Calculated properties

r2SCAN meta-GGA predicts that platinum tin germanide (Pt9Sn2Ge) [P4/mmm, tetragonal] has a plasma frequency of 2.33 eV, a root-mean-square Fermi velocity of 3.20 ×10⁵ m/s, a ρ0 × λ of 31.0 ×10⁻¹⁶ Ω m², a minimum plasma energy ħω_p of 2.18 eV, an ωp,max of 2.41 eV and a resistivity–mean free path product along the best axis of 29.6 ×10⁻¹⁶ Ω m².
r2SCAN meta-GGA predicts that Sm2As4O9 [P-1, triclinic] has a ⟨V_Bader⟩(Sm) of 15.0 Å^3, a ⟨V_Bader⟩(As) of 18.6 Å^3 and a ⟨V_Bader⟩(O) of 14.1 Å^3.
r2SCAN meta-GGA predicts that intermetallic Y2NiAu3Ga4 [P-4m2, tetragonal] has a mean Bader charge on yttrium atoms of 1.81 e, a mean Bader charge on nickel atoms of -0.39 e, a mean Bader charge on gold atoms of -1.38 e and a mean Bader charge on gallium atoms of 0.23 e.
r2SCAN meta-GGA gives intermetallic Mg3Zr2In3 [Pmmm, orthorhombic] (remark: metallic, and in good metals electrons carry most of the heat) a bulk modulus divided by modulus of rigidity of 1.40, a compressional wave velocity of 5.03 km s⁻¹, a transverse speed of sound of 3.04 km s⁻¹, an average acoustic velocity of 3.36 km s⁻¹, a Debye temperature of 361 K and a κL,min of 0.80 W m⁻¹ K⁻¹.